DFT results

Q: What does r²SCAN+rVV10 give for C₁₀H₁₂La₂O₁₆ (space group No. 14)?
A: The electron effective mass me* at 7° from c is 10 mₑ and the electron effective mass me* along the b direction is 36 mₑ.

Task: estimate the r²SCAN+rVV10 result for Ba₅SnS₆ (space group No. 12).
Answer: me* (18° from [100]) 0.46 mₑ, electron effective mass me* along the b direction 0.47 mₑ and electron effective mass along a direction 18° from the reciprocal axis c* 0.47 mₑ

Task: estimate the r²SCAN+rVV10 result for KPb₂InCl₆ (space group No. 146).
Answer: in-plane electron effective mass m*ab 3.1 mₑ and electron effective mass me* along the c direction 1.3 mₑ

Task: estimate the r²SCAN result for K₃ReO₄ (space group No. 121).
Answer: in-plane electron effective mass m*ab 2.9 mₑ

Q: What does r²SCAN+U give for K₂CeReO₆ (space group No. 99)?
A: The in-plane electron effective mass m*ab is 1.4 mₑ.

Task: estimate the r²SCAN+U result for Rb₂Ni₃PdF₁₂ (space group No. 166).
Answer: in-plane electron effective mass m*ab 13 mₑ and electron effective mass me* along the c direction 4.3 mₑ

Q: What does r²SCAN give for K₃TiOF₅ (space group No. 8)?
A: The electron effective mass me* along the b direction is 17 mₑ.

Q: What does r²SCAN give for NaSbP₂S₆ (space group No. 14)?
A: The electron effective mass me* along the c direction is 0.57 mₑ, the electron effective mass me* along the b direction is 2.0 mₑ and the effective electron mass along a* is 5.1 mₑ.

Task: estimate the r²SCAN result for SrGe(BO₃)₂ (space group No. 148).
Answer: in-plane electron effective mass m*ab 0.85 mₑ and electron effective mass me* along the c direction 6.7 mₑ

Q: What does r²SCAN+rVV10 give for C₇H₈N₂O₄ (space group No. 2)?
A: The effective mass of conduction electrons along a direction inclined 9° to the reciprocal lattice vector a* is 1.3 mₑ, the electron effective mass me* (7° off the b-axis) is 2.9 mₑ and the electron effective mass along a direction 6° from the reciprocal axis c* is 9.1 mₑ.

Q: What does r²SCAN+rVV10 give for C₁₂H₁₇NS (space group No. 4)?
A: The electron effective mass me* along the b direction is 6.0 mₑ, the effective mass of conduction electrons along a direction inclined 6° to the reciprocal lattice vector a* is 9.3 mₑ and the electron effective mass me* at 6° from c is 15 mₑ.

Task: estimate the r²SCAN result for Cs₃K₂HgF₉ (space group No. 164).
Answer: in-plane electron effective mass m*ab 13 mₑ and electron effective mass me* along the c direction 14 mₑ

Q: What does r²SCAN+rVV10 give for Rb2Sc2TiS6 (space group C2/m)?
A: The electron effective mass me* along the b direction is 1.0 mₑ, the me* (5° from [100]) is 1.3 mₑ and the electron effective mass along a direction 5° from the reciprocal axis c* is 4.8 mₑ.

Q: What does r²SCAN give for EuCuScSeS2 (space group Cmcm)?
A: The electron effective mass along [100] is 0.57 mₑ, the electron effective mass me* along the c direction is 1.5 mₑ and the electron effective mass me* along the b direction is 2.6 mₑ.

Q: What does r²SCAN+U give for Tl₃BaMn₂F₉ (space group No. 164)?
A: The in-plane electron effective mass m*ab is 0.57 mₑ and the electron effective mass me* along the c direction is 0.55 mₑ.

Q: What does r²SCAN give for CsUTeO₆ (space group No. 74)?
A: The electron effective mass along [100] is 1.5 mₑ, the electron effective mass me* along the c direction is 1.6 mₑ and the electron effective mass me* along the b direction is 1.6 mₑ.

Task: estimate the r²SCAN result for Ca₃CuRhO₆ (space group No. 15).
Answer: effective mass of conduction electrons along a direction inclined 36° to the reciprocal lattice vector a* 5.6 mₑ, electron effective mass me* along the b direction 10 mₑ and electron effective mass me* at 36° from c 12 mₑ

Task: estimate the r²SCAN result for RaGa₂GeS₆ (space group No. 1).
Answer: electron effective mass me* at 22° to [111] 0.87 mₑ, electron effective mass me* at 6° to [111̄] 2.0 mₑ and electron effective mass me* at 10° to [11̄0] 2.7 mₑ

Q: What does r²SCAN give for TlAgAu₂F₈ (space group No. 82)?
A: The in-plane electron effective mass m*ab is 2.2 mₑ.

Q: What does r²SCAN give for SrBi₃CuS₆ (space group No. 26)?
A: The electron effective mass along [100] is 0.20 mₑ, the electron effective mass me* along the b direction is 1.1 mₑ and the electron effective mass me* along the c direction is 1.2 mₑ.

Q: What does r²SCAN+rVV10 give for HfHSeBr (space group No. 160)?
A: The in-plane electron effective mass m*ab is 1.2 mₑ and the electron effective mass me* along the c direction is 0.47 mₑ.

Q: What does r²SCAN+rVV10 give for RbNdSiSe₄ (space group No. 11)?
A: The electron effective mass me* along the b direction is 0.53 mₑ, the me* (3° from [100]) is 0.80 mₑ and the electron effective mass along a direction 3° from the reciprocal axis c* is 9.6 mₑ.

Q: What does r²SCAN+rVV10 give for Au₂Sb₃Xe₂F₁₉ (space group No. 2)?
A: The electron effective mass me* at 4° to [101] is 7.9 mₑ and the electron effective mass me* at 22° to [011] is 47 mₑ.

Q: What does r²SCAN+rVV10 give for PSF₃ (space group No. 14)?
A: The electron effective mass me* along the b direction is 0.52 mₑ, the electron effective mass me* at 4° to [101] is 0.59 mₑ and the electron effective mass me* at 3° to [101̄] is 0.68 mₑ.

Q: What does r²SCAN+rVV10 give for Ag₂PdAuBr₆ (space group No. 1)?
A: The electron effective mass me* at 7° to [011̄] is 5.6 mₑ, the effective mass of conduction electrons along a direction inclined 22° to the reciprocal lattice vector a* is 10 mₑ and the effective electron mass m*e (∥ [111]) is 16 mₑ.

Task: estimate the r²SCAN+rVV10 result for Ba₃Ga₂Sb₄ (space group No. 15).
Answer: electron effective mass me* along the b direction 0.31 mₑ, electron effective mass me* at 22° to [101] 0.68 mₑ and electron effective mass me* at 15° to [101̄] 0.98 mₑ

Task: estimate the r²SCAN+rVV10 result for C₆H₆N₉Na₃O₃ (space group No. 190).
Answer: in-plane electron effective mass m*ab 29 mₑ and electron effective mass me* along the c direction 6.0 mₑ

Q: What does r²SCAN+U give for LiNiPt₂O₆ (space group No. 12)?
A: The electron effective mass me* along the b direction is 1.9 mₑ and the electron effective mass along [100] is 2.1 mₑ.

Q: What does r²SCAN+U give for Ca₂Fe₂₂O₃₃ (space group No. 1)?
A: The electron effective mass along [100] is 1.2 mₑ and the electron effective mass m* along a direction tilted 5° from the reciprocal axis b* is 8.9 mₑ.

Task: estimate the r²SCAN+rVV10 result for NaLuCl₄ (space group No. 60).
Answer: electron effective mass me* along the c direction 0.95 mₑ, electron effective mass along [100] 4.1 mₑ and electron effective mass me* along the b direction 8.7 mₑ

Task: estimate the r²SCAN result for CuRhSe₂ (space group No. 166).
Answer: in-plane electron effective mass m*ab 0.32 mₑ and electron effective mass me* along the c direction 0.26 mₑ

Q: What does r²SCAN+rVV10 give for Ba4RhAsI2 (space group P2/m)?
A: The effective electron mass m*e (∥ [101]) is 0.33 mₑ, the electron effective mass me* along the b direction is 0.48 mₑ and the electron effective mass me* at 4° to [101̄] is 9.9 mₑ.